At the r²SCAN level, hcp cobalt shows a formation energy of 0.03 eV per atom. In experiments on Co (β, fcc, Fm-3m), the formation enthalpy is 0.11 kcal/mol (298 K, relative to hexagonal α-Co).

At the r²SCAN level, orthorhombic copper disulfide (space group Pnnm, No. 58) shows a formation energy of -0.19 eV per atom.

At the r2SCAN+rVV10 level, monoclinic Ta₂Te₃ (space group C2/m, No. 12) shows a formation energy of -0.42 eV per atom.

At the r²SCAN level, In5Bi2Te (space group Fmm2) shows a formation energy of -0.09 eV per atom.

At the r²SCAN level, tetragonal Ni₂PdZr₂ (space group P4/mbm, No. 127) shows a formation energy of -0.56 eV per atom.

At the r2SCANh level, YAsTe (space group Pnma) shows a formation energy of -1.40 eV per atom.

According to r2SCAN+rVV10, tetragonal AlCuMg₂Se₄ (space group I-42m, No. 121) has a formation energy of -1.08 eV per atom.

According to r2SCAN+rVV10, NaBaTeF (space group P4/nmm) has a formation energy of -2.53 eV per atom.

According to r²SCAN, hexagonal AgCuGa₂O₄ (space group P-6m2, No. 187) has a formation energy of -1.46 eV per atom.

According to GGA-PBEsol, La2YSb2 (space group P4/mbm) has a formation energy of -1.07 eV per atom.

At the r2SCAN+rVV10 level, rhombohedral BrSb₂Se (space group R-3m, No. 166) shows a formation energy of -0.32 eV per atom.

According to HSE, SrSnI4 (space group C2/m) has a formation energy of -1.22 eV per atom.